{"formula": "W₀.₂₆₇V₀.₇₃₃B", "sg": "Cmcm, No. 63", "case": "substitutionally disordered alloy", "xc": "r2SCAN", "ΔH_mix [meV per atom]": -33.0, "regular-solution interaction parameter [eV per shared site]": -0.338, "volumetric mass density [g/cm3]": 8.62, "unit-cell volume increase over the Vegard value [%]": 0.5}
{"formula": "Nb₀.₅Ta₀.₅", "sg": "Im3̄m, No. 229", "case": "substitutionally disordered alloy", "xc": "r2SCAN", "ΔH_mix [meV per atom]": -3.1, "regular-solution interaction parameter [eV per shared site]": -0.013, "volumetric mass density [g/cm3]": 12.6, "unit-cell volume increase over the Vegard value [%]": 0.1}
{"formula": "Ag₀.₉Cu₀.₁InTe₂", "sg": "I4̄2d, No. 122", "case": "substitutionally disordered alloy", "xc": "r²SCAN+rVV10", "ΔH_mix [meV per atom]": 1.5, "regular-solution interaction parameter [eV per shared site]": 0.066, "volumetric mass density [g/cm3]": 5.95, "unit-cell volume increase over the Vegard value [%]": 0.0}
{"formula": "Mg₀.₆₃₃Cd₀.₃₆₇CN₂", "sg": "R3̄m, No. 166", "case": "substitutionally disordered alloy", "xc": "r2SCAN", "ΔH_mix [meV per atom]": 8.0, "regular-solution interaction parameter [eV per shared site]": 0.138, "volumetric mass density [g/cm3]": 3.43, "unit-cell volume increase over the Vegard value [%]": 0.1}
{"formula": "In₀.₅Sc₁.₅Si₂O₇", "sg": "C2/m, No. 12", "case": "substitutionally disordered alloy", "xc": "r2SCAN", "ΔH_mix [meV per atom]": 1.6, "regular-solution interaction parameter [eV per shared site]": 0.046, "volumetric mass density [g/cm3]": 3.80, "unit-cell volume increase over the Vegard value [%]": 0.1}
{"formula": "MnPt0.75Rh0.25", "sg": "P4/mmm", "case": "random alloy", "xc": "r2SCAN", "ΔH_mix [meV per atom]": -11.3, "regular-solution interaction parameter [eV per shared site]": -0.120, "net spin magnetization [μB/atom]": 0.00, "volumetric mass density [g/cm3]": 13.02, "unit-cell volume increase over the Vegard value [%]": -0.7}
{"formula": "Ca0.375La0.625VO3", "sg": "Pnma", "case": "random alloy", "xc": "r²SCAN+U", "ΔH_mix [meV per atom]": -5.2, "regular-solution interaction parameter [eV per shared site]": -0.111, "net spin magnetization [μB/atom]": 0.00, "volumetric mass density [g/cm3]": 5.73, "unit-cell volume increase over the Vegard value [%]": 0.2}
{"formula": "LaLuO₃", "sg": "Ia3̄, No. 206", "case": "substitutionally disordered alloy", "xc": "r2SCAN", "ΔH_mix [meV per atom]": 42.5, "regular-solution interaction parameter [eV per shared site]": 0.425, "volumetric mass density [g/cm3]": 7.51, "unit-cell volume increase over the Vegard value [%]": -0.3}
{"formula": "CaRu₀.₅Sn₀.₅O₃", "sg": "Pnma, No. 62", "case": "substitutionally disordered alloy", "xc": "r2SCAN", "ΔH_mix [meV per atom]": 23.7, "regular-solution interaction parameter [eV per shared site]": 0.473, "net spin magnetization [μB/atom]": 0.20, "volumetric mass density [g/cm3]": 5.54, "unit-cell volume increase over the Vegard value [%]": 0.2}
{"formula": "YNi₀.₂₃₈Pd₀.₇₆₂Al", "sg": "P6̄2m, No. 189", "case": "substitutionally disordered alloy", "xc": "r2SCAN", "ΔH_mix [meV per atom]": -0.1, "regular-solution interaction parameter [eV per shared site]": -0.002, "volumetric mass density [g/cm3]": 6.00, "unit-cell volume increase over the Vegard value [%]": 0.2}
{"formula": "CaAl1.5Ga2.5O7", "sg": "C2/c", "case": "random alloy", "xc": "r2SCAN", "ΔH_mix [meV per atom]": 3.2, "regular-solution interaction parameter [eV per shared site]": 0.040, "volumetric mass density [g/cm3]": 3.87, "unit-cell volume increase over the Vegard value [%]": 0.0}
{"formula": "Al₀.₂₄₆In₀.₇₅₄P", "sg": "F4̄3m, No. 216", "case": "substitutionally disordered alloy", "xc": "r²SCAN+rVV10", "ΔH_mix [meV per atom]": 7.4, "regular-solution interaction parameter [eV per shared site]": 0.080, "volumetric mass density [g/cm3]": 4.28, "unit-cell volume increase over the Vegard value [%]": -0.3}